DFT results

| Formula | Case | Method | Remark | Result |
|---|---|---|---|---|
| Si-site vacancy close to the interface of a HfO2/SiO2 bilayer on Si(110) | Si side of interface 1 (upper Si(110) face adjoining SiO2), depth 2.8 Å, site with 4 Si neighbors | HSE06 | one site in one model | net spin moment (charge state +2) 0.00 μB; shortest distance across the vacancy, Si-Si (charge state +2) 2.43 Å |
| interstitial Cl inside the layer in free-standing monolayer ZrNCl (β) | - | HSE06 | the same atoms are lower as another defect; such sites, shapes and spins missed their lab check | net spin moment (charge +2) 1 μB; net spin moment (charge +1) 0.0 μB; net spin moment (charge 0) 1 μB; net spin moment (charge -1) 0.0 μB |
| a Si vacancy near the interface of SiO2 on Si0.75Ge0.25(110) strained to Si | 2.6 Å into the Si0.75Ge0.25 from interface 2, at a site bonded to 2 Ge + 2 Si | HSE06 | one site in one model | net spin moment (charge state -2) 0.00 μB; shortest distance across the vacancy, Si-Si (charge state -2) 2.62 Å |
| S-for-As substituted dangling-bond site (one As, one Ga and one In back-bond) near the interface of Al2O3 on the As-terminated In0.5Ga0.5As(001) surface | 1.3 Å into In0.5Ga0.5As from its As-terminated (001) underside, which forms interface 2 with Al2O3 | HSE06 | one site in one model | net spin moment (charge state -1) 1 μB; length of the S atom's shortest bond, to Ga (charge state -1) 2.277 Å; intrinsic atomic orbital (IAO) charge of the S atom (charge state -1) -0.39 e; largest Hirshfeld spin of one atom, on As (charge state -1) 0.64 μB |
| substitutional defect Fe_Zr in an unsupported 1T-ZrSe2 sheet one monolayer thick | - | HSE06 | the spin is unsure; a carrier spreads over the cell; such sites, shapes and spins missed their lab check | net spin moment (charge 0) 6 μB |
| an O dangling bond (backed by one Al and one H) with added H near the interface of amorphous Al2O3 on monolayer WSe2 | 0.8 Å into the amorphous Al2O3 from interface 2 | HSE06+D3(BJ) | one site in one model | net spin moment (charge state 0) 0.00 μB |
| Si vacancy defect near the (001) Si/Si2N2O interface | 9.0 Å into the Si from interface 2, at a site bonded to 4 Si | HSE06 | one site in one model; a broken-symmetry spin state | net spin moment (charge state 0) 0.00 μB; shortest distance across the vacancy, Si-Si (charge state 0) 2.77 Å; largest Hirshfeld spin of one atom, on Si (charge state 0) 0.46 μB |
| Ge dangling bond (backed by two Si and one Ge) with N in place of the Ge near the interface of SiO2 on relaxed Si0.5Ge0.5(001) | 0.5 Å from interface 2 on the Si0.5Ge0.5 side | HSE06 | one site in one model | net spin moment (charge state -2) 0.00 μB; length of the N atom's shortest bond, to Si (charge state -2) 1.639 Å; intrinsic atomic orbital (IAO) charge of the N atom (charge state -2) -1.13 e |
| single arsenic vacancy near the interface of fully strained In0.5Ga0.5P on (001)-oriented GaAs | 7.7 Å deep in GaAs, measured from interface 1, 4-fold coordinated by Ga | HSE06 | one site in one model | net spin moment (charge state +3) 0.00 μB; shortest distance across the vacancy, Ga-Ga (charge state +3) 4.86 Å |
| one N atom on free-standing monolayer h-BN with a 21.8° tilt grain boundary of pentagons and heptagons containing B–B bonds | landed from the upper face, relaxed defect lacking up-down symmetry | rev-vdW-DF2 on r²SCAN+rVV10 geometries | - | net spin moment 1 μB |
| interstitial H near the interfaces of the ZrO2/SiO2 stack on Si(001) | located 1.4 Å into the amorphous ZrO2 film from interface 3, the second SiO2/ZrO2 interface, attached to 1 O at charge +1 and to 2 Zr at charge -1 | HSE06 | one site in one model; the H stays a proton, with its electrons on the stack's own atoms | net spin moment (charge state 0) 1 μB; length of the H atom's shortest bond, to O (charge state 0) 0.973 Å; intrinsic atomic orbital (IAO) charge of the H atom (charge state 0) 0.38 e; largest Hirshfeld spin of one atom, on Zr (charge state 0) 0.56 μB |
| substitutional Si on an Ga site near the amorphous HfO2/amorphous InGa3Zn2O8 interface | a-InGa3Zn2O8 side, 0.6 Å from interface 2, site with 4 O nearest neighbors | HSE06 | one site in one model | net spin moment (charge state +1) 0.00 μB; length of the Si atom's shortest bond, to O (charge state +1) 1.609 Å; intrinsic atomic orbital (IAO) charge of the Si atom (charge state +1) 1.72 e |
| interstitial O near the interface of amorphous HfO2 on amorphous In2O3 | 3.4 Å into the amorphous HfO2 from interface 2, bonded to 3 Hf + 1 O at charge 0, bonded to 3 Hf at charge -2 | HSE06 | one site in one model; its depth differs with its charge | net spin moment (charge state -2) 0.00 μB; length of the O atom's shortest bond, to Hf (charge state -2) 2.038 Å; intrinsic atomic orbital (IAO) charge of the O atom (charge state -2) -0.74 e |
| P on Si's site with added H near the interface of SiO2 on Si(001) (model 3) | 3.4 Å into the Si from interface 1 | HSE06 | one site in one model | net spin moment (charge state +2) 0.00 μB |
| oxygen-vacancy–nitrogen complex near the interface of an amorphous HfO2 film on amorphous SiO2 | 1.2 Å into the a-HfO2 from interface 1 | HSE06 | one site in one model | net spin moment (charge state +1) 0.00 μB; length of the N atom's shortest bond, to O (charge state +1) 1.393 Å; intrinsic atomic orbital (IAO) charge of the N atom (charge state +1) -0.51 e |
| near-interface carbon interstitial in Al2O3/4H-SiC(0001) | 0.7 Å into the amorphous Al2O3 from interface 1, the Si face, (0001), of 4H-SiC against Al2O3, bonded to 1 C + 3 Si at charge +2, bonded to 4 Si at charge -2 | HSE06 | one site in one model; the defect moves or rebonds away from this site | net spin moment (charge state -1) 1 μB; length of the C atom's shortest bond, to Si (charge state -1) 1.873 Å; intrinsic atomic orbital (IAO) charge of the C atom (charge state -1) -1.10 e; largest Hirshfeld spin of one atom, on C (charge state -1) 0.47 μB |
| Al_Si near the SiO2/Al0.25Ga0.75N polar-face interfaces | 5.7 Å deep in a-SiO2 on N-face Al0.25Ga0.75N (000-1), interface 2, 4 O neighbours | HSE06 | one site in one model | net spin moment (charge state +1) 0.00 μB; length of the Al atom's shortest bond, to O (charge state +1) 1.673 Å; intrinsic atomic orbital (IAO) charge of the Al atom (charge state +1) 1.50 e |
| interstitial O near the interface of SiO2 on 4H-SiC(1-100) | 0.1 Å into the amorphous SiO2 from interface 2, bonded to 3 Si at charge +2, bonded to 2 Si at charge -2 | HSE06 | one site in one model | net spin moment (charge state 0) 0.00 μB; length of the O atom's shortest bond, to C (charge state 0) 1.365 Å; intrinsic atomic orbital (IAO) charge of the O atom (charge state 0) -0.64 e |
| Mg_S in free-standing monolayer 2H-WS2 | - | HSE06 | such sites, shapes and spins missed their lab check | net spin moment (charge 0) 2 μB; distance from the Mg atom to its nearest neighbour, W (charge 0) 2.80 Å; Bader charge of the Mg atom (charge 0) 1.52 e; net spin moment (charge -1) 1 μB; distance from the Mg atom to its nearest neighbour, W (charge -1) 2.71 Å; Bader charge of the Mg atom (charge -1) 1.50 e |
| near-interface O vacancy with 2 N substituted for 2 O beside it, for amorphous SiO2 on amorphous InGaZnO4 | 2.2 Å into the a-InGaZnO4 from interface 1 | HSE06 | one site in one model | net spin moment (charge state +2) 2 μB; largest Hirshfeld spin of one atom, on N (charge state +2) 0.79 μB |
| O-vacancy defect near the interface between GeO2 and Ge(110) | a-GeO2 side, 0.6 Å from interface 1, site with 2 Ge nearest neighbors | HSE06 | one site in one model | net spin moment (charge state 0) 0.00 μB; shortest distance across the vacancy, Ge-Ge (charge state 0) 2.49 Å |
| O interstitial (O_i) near the interface, o-Hf0.5Zr0.5O2(100) on a-SiO2 | 0.5 Å deep in a-SiO2 from interface 2, 1 O + 1 Zr bonded in charge state 0, 1 Hf + 1 Si + 1 Zr bonded in charge state -2 | HSE06 | one site in one model | net spin moment (charge state 0) 0.00 μB; length of the O atom's shortest bond, to O (charge state 0) 1.461 Å; intrinsic atomic orbital (IAO) charge of the O atom (charge state 0) -0.41 e |
| V_O–N complex near the Al2SiO5/GaN(0001) interface | 0.8 Å into amorphous Al2SiO5 from interface 1 (Ga face, (0001), of GaN) | HSE06 | one site in one model | net spin moment (charge state 0) 1 μB; length of the N atom's shortest bond, to Al (charge state 0) 1.875 Å; intrinsic atomic orbital (IAO) charge of the N atom (charge state 0) -0.68 e; largest Hirshfeld spin of one atom, on N (charge state 0) 0.77 μB |
| oxygen-vacancy–fluorine complex near the interface of an amorphous Al2O3 film on amorphous SiO2 | 2.6 Å into the a-Al2O3 from interface 1 | HSE06 | one site in one model | net spin moment (charge state 0) 1 μB; length of the F atom's shortest bond, to Al (charge state 0) 1.821 Å; intrinsic atomic orbital (IAO) charge of the F atom (charge state 0) -0.52 e; largest Hirshfeld spin of one atom, on Al (charge state 0) 0.47 μB |
| an O vacancy near the interface of amorphous Al2O3 on bixbyite In2O3(001) | 3.1 Å into the amorphous Al2O3 from interface 2, at a site bonded to 3 Al | HSE06 | one site in one model | net spin moment (charge state 0) 0.00 μB; shortest distance across the vacancy, Al-Al (charge state 0) 2.82 Å |
| C on S's site beside C on S's site in the same plane in free-standing monolayer 2H-MoS2 | - | HSE06 | the spin is unsure; may be a broken-symmetry spin state; such sites, shapes and spins missed their lab check | net spin moment (charge -2) 0.0 μB |
| interstitial Si near the interface of SiO2 on Si3N4 | 2.3 Å into the amorphous Si3N4 from interface 1, bonded to 2 N at charge +2, bonded to 1 N + 3 Si at charge -2 | HSE06 | one site in one model; the defect moves or rebonds away from this site | net spin moment (charge state -2) 0.00 μB; length of the Si atom's shortest bond, to N (charge state -2) 1.717 Å; intrinsic atomic orbital (IAO) charge of the Si atom (charge state -2) 0.29 e |
| oxygen-vacancy–nitrogen complex near the interface of an amorphous Al2O3 film on amorphous InGaZnO4 | 1.4 Å into the a-Al2O3 from interface 2 | HSE06 | one site in one model; the passivant doesn't stay bonded at the defect | net spin moment (charge state +5) 0.00 μB; length of the N atom's shortest bond, to O (charge state +5) 1.188 Å; intrinsic atomic orbital (IAO) charge of the N atom (charge state +5) 0.39 e |
| Si vacancy with added 4 H near the interface of pseudomorphic Si0.75Ge0.25 on Si(001) | 3.4 Å from interface 1 on the Si0.75Ge0.25 side | HSE06 | one site in one model | net spin moment (charge state 0) 0.00 μB |
| N3≡Si• + NH2 near the polar-face Si3N4/GaN interface | 1.0 Å into amorphous Si3N4 from interface 2 (N face, (000-1), of GaN) | HSE06 | one site in one model | net spin moment (charge state 0) 0.00 μB |
| one P atom on free-standing monolayer 1H-MoS2 with O in place of one S of the upper face | where it lands from above | HSE06-D3(BJ) on r²SCAN+rVV10 geometries | bonds of the sheet break open | net spin moment 1 μB; calculated gap between the filled and empty levels at Γ (in a periodic sheet of 81 atoms) 1.08 eV |
| substitutional N on an O site near the amorphous Al2O3/amorphous In3GaZn2O8 interface | 0.1 Å from interface 1 in a-In3GaZn2O8, coordinated by 1 Al, 1 Ga and 1 In | HSE06 | one site in one model | net spin moment (charge state 0) 1 μB; length of the N atom's shortest bond, to Ga (charge state 0) 1.886 Å; intrinsic atomic orbital (IAO) charge of the N atom (charge state 0) -0.64 e; largest Hirshfeld spin of one atom, on N (charge state 0) 0.79 μB |